Calculated properties

## gaseous ScCl2(OtBu), name: (tert-butoxo)dichloroscandium
ωB97M-V//ωB97X-D3(BJ) results
remark: not checked against measurements
vertical ionization energy: 10.41 eV
adiabatic ionization energy: 9.57 eV
vertical electron affinity: 0.94 eV
adiabatic electron affinity: 1.25 eV
anion vertical detachment energy: 1.49 eV

## gaseous BMe2(Me-amd), name: (N,N'-dimethylacetamidinato)dimethylborane
r2SCAN-D4//ωB97X-D3(BJ) results
remark: not checked against measurements
vertical ionization energy: 7.78 eV
adiabatic ionization energy: 7.43 eV

## gaseous Co(NH2)(iPr-amd), name: amido(N,N'-diisopropylacetamidinato)cobalt
ωB97M-V//ωB97X-D3(BJ) results
remark: not checked against measurements; not a one-electron transition, so may not be a spectrum's first strong band
vertical ionization energy: 7.33 eV

## gaseous PH2(hmds), name: (bis(trimethylsilyl)amino)phosphine
PBE0-D3(BJ)//ωB97X-D3(BJ) results
remark: not checked against measurements
vertical ionization energy: 8.47 eV
adiabatic ionization energy: 7.33 eV

## gaseous BMe3(PMe3), name: trimethyl(trimethylphosphine)boron
r2SCAN-D4//ωB97X-D3(BJ) results
remark: not checked against measurements
vertical ionization energy: 8.58 eV
adiabatic ionization energy: 7.85 eV

## gaseous LaPhCl2, name: dichloro(phenyl)lanthanum
r2SCAN-D4//ωB97X-D3(BJ) results
remark: not checked against measurements
vertical ionization energy: 8.55 eV
adiabatic ionization energy (the cation is rearranged): 7.33 eV
vertical electron affinity: 1.10 eV
adiabatic electron affinity (the anion is rearranged): 1.19 eV
anion vertical detachment energy (the anion is rearranged): 1.39 eV

## gaseous Ta(NEt)Cl3, name: trichloro(ethylimido)tantalum
CCSD(T)//ωB97X-D3(BJ) results
remark: not checked against measurements
vertical ionization energy: 10.02 eV
adiabatic ionization energy: 9.44 eV
vertical electron affinity: 0.63 eV
adiabatic electron affinity: 1.11 eV
anion vertical detachment energy: 1.64 eV

## gaseous Cr(CO)4(PMe3), name: tetracarbonyl(trimethylphosphine)chromium
ωB97M-V//ωB97X-D3(BJ) results
remark: not checked against measurements; the double hybrid and the other functionals disagree
vertical ionization energy: 7.00 eV
vertical electron affinity: 1.08 eV